{"compound": "hexagonal Au3 Ba1 Pt2", "space_group": "P6/mmm, No. 191", "system": "(11-20) face", "method": "r2SCAN", "work function [eV]": 4.26}
{"compound": "monoclinic Br1 Hf2 I1 N2", "space_group": "P21/m, No. 11", "method": "r2SCAN", "atomic volume [Å³ per atom]": 23.8}
{"compound": "tetragonal As4 Cu1 Fe3 Sr2", "space_group": "P42/mcm, No. 132", "method": "r2SCAN", "elastic shear modulus [GPa]": 30, "Young's modulus [GPa]": 78}
{"compound": "monoclinic Ba1 Hf20 Se12", "space_group": "P2/m, No. 10", "method": "r2SCAN", "bulk modulus B [GPa]": 102}